DFT results

NaErSe2 (R-3m) by r²SCAN shifted to the HSE06 gap => long-wavelength refractive index 2.33, high-frequency dielectric constant 5.43, refractive index at 589 nm 2.47, Δn (long-wavelength limit) 0.127, birefringence Δn at 589 nm 0.169, V-number 13
orthorhombic Rb5GeP3 (#62) by r²SCAN+rVV10 shifted to the HSE06 gap => long-wavelength refractive index 2.39, high-frequency dielectric constant 5.72, refractive index at 589 nm 2.87, Δn (long-wavelength limit) 0.464, birefringence Δn at 589 nm 0.917, direct absorption edge (α = 1 μm⁻¹) 1.72 eV